First-principles data

gas-phase reaction Hf(MeCp)2Me(OMe) → Hf(MeCp)2HMe + HCHO; r2SCAN-D4//PBE0-D3(BJ) (remark: not checked against measurements); enthalpy change of the reaction at 298 K: 243.0 kJ/mol
the gas-phase reaction AlH2Cl → AlCl + H2; ωB97M(2)//PBE0-D3(BJ) (remark: not checked against measurements); molar reaction enthalpy at 298 K: 63.4 kJ/mol
gas-phase reaction As(OiPr)3 + H2O → As(OH)(OiPr)2 + iPrOH; ωB97M(2)//PBE0-D3(BJ) (remark: not checked against measurements); enthalpy change of the reaction at 298 K: 6.6 kJ/mol
the gas-phase reaction HfCp2Cl2 + Si(O)(OSiH3)2 → Hf(OSi(OSiH3)2(cyclo[CHCHCHCHCH]))CpCl2, second reactant: a molecular model of a silanone, which is an Si=O; surface modeled: silica; r2SCAN-D4//ωB97X-D3(BJ) (remark: not checked against measurements); ΔH of reaction at 298 K: -245.8 kJ/mol
gas-phase reaction TeH(iPr) → Te + C3H8; CCSD(T)//PBE0-D3(BJ) (remark: not checked against measurements; spin-orbit coupling is treated only roughly); enthalpy change of the reaction at 298 K: 73.9 kJ/mol
gas-phase reaction BH2Br → BHBr + H; ωB97M-V//PBE0-D3(BJ) (remark: not checked against measurements); molar reaction enthalpy at 298 K: 441.1 kJ/mol
gas-phase reaction Ir(C5Me5)(C2H4)2 + H2 → IrH(C2H4)2 + C5Me5H; CCSD(T)//PBE0-D3(BJ) (remark: not checked against measurements); enthalpy change of the reaction at 298 K: 217.5 kJ/mol
gas-phase reaction Hf(MeCp)2(CH3)2 + Si(NH2)4 → Hf(NHSi(NH2)3)(MeCp)(CH3)2 + MeCpH, second reactant: a molecular model of an amino group; surface modeled: silicon nitride; MeCpH: 1-methylcyclopentadiene; PBE0-D3(BJ)//ωB97X-D3(BJ) (remark: not checked against measurements; the new group bends back onto the metal, which a surface may not allow); ΔH of reaction at 298 K: 39.0 kJ/mol
gas-phase ligand-exchange reaction Ir(CH2CHCH2)(CO)3 + Si2H6 → IrH(CO)3 + CH2CHCH2SiH2SiH3; ωB97M-V//ωB97X-D3(BJ) (remark: not checked against measurements); ΔH of reaction at 298 K: 12.8 kJ/mol; Gibbs free energy of reaction at 100 °C and 1 bar: -3.1 kJ/mol; Gibbs free energy of reaction at 200 °C and 1 bar: -7.2 kJ/mol; Gibbs free energy of reaction at 300 °C and 1 bar: -11.2 kJ/mol; Gibbs free energy of reaction at 400 °C and 1 bar: -15.2 kJ/mol
gas-phase ligand-exchange reaction SiCl(CH3)3 + AlH3 → SiHCl(CH3)2 + AlH2(CH3); PW6B95-D3(BJ)//ωB97X-D3(BJ) (remark: not checked against measurements); ΔH of reaction at 298 K: 6.2 kJ/mol
gas-phase reaction AlH(CH3)2 → AlH(CH2) + CH4; r2SCAN-D4//PBE0-D3(BJ) (remark: not checked against measurements); molar reaction enthalpy at 298 K: 261.6 kJ/mol
the gas-phase ligand exchange RuF5 + BH3 → RuHF4 + BH2F; ωB97M-V//ωB97X-D3(BJ) (remark: not checked against measurements); ΔH of reaction at 298 K: -243.4 kJ/mol; Gibbs free energy of reaction at 100 °C and 1 bar: -249.5 kJ/mol; Gibbs free energy of reaction at 200 °C and 1 bar: -250.8 kJ/mol; Gibbs free energy of reaction at 300 °C and 1 bar: -252.1 kJ/mol; Gibbs free energy of reaction at 400 °C and 1 bar: -253.2 kJ/mol
gas-phase reaction NbCl5 + H2O → NbCl4(OH) + HCl; r2SCAN-D4//PBE0-D3(BJ) (remark: not checked against measurements); enthalpy change of the reaction at 298 K: -1.2 kJ/mol
gas-phase reaction AlH2Br → AlHBr + H; r2SCAN+rVV10//PBE0-D3(BJ) (remark: not checked against measurements); molar reaction enthalpy at 298 K: 330.2 kJ/mol
gas-phase reaction Al(C2H5)2(CH3) → Al(C2H5)2 + CH3; PBE0-D3(BJ) (remark: not checked against measurements); molar reaction enthalpy at 298 K: 330.4 kJ/mol; entropy change on reaction at a temperature of 298 K and a pressure of 1 bar: 143 J/(mol K)
gas-phase addition reaction of MoO2F2 with Si2H6 giving MoO(SiH3O)(SiH3)F2; PBE0-D3(BJ)//ωB97X-D3(BJ) (remark: not checked against measurements); ΔH of reaction at 298 K: -55.7 kJ/mol
the gas-phase reaction Si(CH3)3(N(C(CH3)(NCH3))(CH3)) → Si(CH2)(CH3)(N(C(CH3)(NCH3))(CH3)) + CH4; RPBE//PBE0-D3(BJ) (remark: not checked against measurements); molar reaction enthalpy at 298 K: 124.7 kJ/mol
the gas-phase ligand exchange Ni(tmeda)Cl2 + BH3 → NiH(tmeda)Cl + BH2Cl, tmeda: tetramethylethylenediamine; ωB97M-V//ωB97X-D3(BJ) (remark: not checked against measurements; a ground state's spin is unsure); ΔH of reaction at 298 K: 69.6 kJ/mol; Gibbs free energy of reaction at 100 °C and 1 bar: 60.8 kJ/mol; Gibbs free energy of reaction at 200 °C and 1 bar: 58.4 kJ/mol; Gibbs free energy of reaction at 300 °C and 1 bar: 56.0 kJ/mol; Gibbs free energy of reaction at 400 °C and 1 bar: 53.6 kJ/mol
insertion reaction SiF4 + SiCl2 → SiCl2FSiF3 in the gas phase; PW6B95-D3(BJ)//ωB97X-D3(BJ); ΔH of reaction at 298 K: -109.9 kJ/mol
gas-phase reaction InCl3 + H2S → InCl2(SH) + HCl; CCSD(T)//PBE0-D3(BJ) (remark: not checked against measurements); enthalpy change of the reaction at 298 K: 13.8 kJ/mol
gas-phase reaction TeHMe → Te + CH4; ωB97M-V//PBE0-D3(BJ) (remark: not checked against measurements; spin-orbit coupling is treated only roughly); enthalpy change of the reaction at 298 K: 53.3 kJ/mol; ΔG (298 K, 1 bar): 26 kJ/mol; ΔG (500 K, 1 bar): 8 kJ/mol; ΔG (700 K, 1 bar): -9 kJ/mol
the gas-phase reaction IrF5 → IrF4 + F; CCSD(T)//PBE0-D3(BJ) (remark: not checked against measurements); molar reaction enthalpy at 298 K: 163.5 kJ/mol
gas-phase reaction Al(N(CH3)2)2(EtCp) → Al(N(CH3)2)(EtCp) + N(CH3)2; ωB97M(2)//PBE0-D3(BJ) (remark: not checked against measurements); molar reaction enthalpy at 298 K: 361.1 kJ/mol
gas-phase reaction Sn(tBu)Cl3 → SnHCl3 + Me2C=CH2; CCSD(T)//PBE0-D3(BJ) (remark: not checked against measurements); enthalpy change of the reaction at 298 K: 122.1 kJ/mol
gas-phase reaction BH2(OH) → BH + H2O; CCSD(T)//PBE0-D3(BJ) (remark: not checked against measurements); enthalpy change of the reaction at 298 K: 468.2 kJ/mol
gas-phase reaction Ti(MeCp)(OiPr)3 → Ti(MeCp)H(OiPr)2 + Me2CO; ωB97M-V//PBE0-D3(BJ) (remark: not checked against measurements); enthalpy change of the reaction at 298 K: 176.4 kJ/mol; ΔG (298 K, 1 bar): 121 kJ/mol; ΔG (500 K, 1 bar): 81 kJ/mol; ΔG (700 K, 1 bar): 42 kJ/mol
gas-phase reaction InF3 + NH3 → InF2(NH2) + HF; CCSD(T)//PBE0-D3(BJ) (remark: not checked against measurements); enthalpy change of the reaction at 298 K: 16.7 kJ/mol
gas-phase reaction Rh(acac)(cod) → Rh(CH3)(cod) + CH3C(O)CHCO, acac: acetylacetonate, cod: 1,5-cyclooctadiene; r2SCAN-D4//PBE0-D3(BJ) (remark: not checked against measurements); molar reaction enthalpy at 298 K: 303.5 kJ/mol
the gas-phase reaction CH3C(O)OH + Si(CH3)(OSiH3)3 → CH4 + Si(OSiH3)3(OC(O)(CH3)), second reactant: a molecular model of a methyl; surface modeled: a low-k organosilicate; r2SCAN-D4//ωB97X-D3(BJ) (remark: not checked against measurements); ΔH of reaction at 298 K: -109.7 kJ/mol
gas-phase reaction SiH3(CH2Ph) → SiH2 + toluene; ωB97M-V//PBE0-D3(BJ); enthalpy change of the reaction at 298 K: 223.0 kJ/mol; ΔG (298 K, 1 bar): 173 kJ/mol; ΔG (500 K, 1 bar): 139 kJ/mol; ΔG (700 K, 1 bar): 106 kJ/mol
gas-phase reaction InH2(NHMe) → InH + MeNH2; PBE0-D3(BJ) (remark: not checked against measurements); enthalpy change of the reaction at 298 K: 22.9 kJ/mol; reaction entropy at a temperature of 298 K and a pressure of 1 bar: 130 J/(mol K)
gas-phase abstraction from SiH(CH3)3 by OH to form Si(CH3)3 and H2O; r2SCAN-D4//ωB97X-D3(BJ); ΔH of reaction at 298 K: -101.3 kJ/mol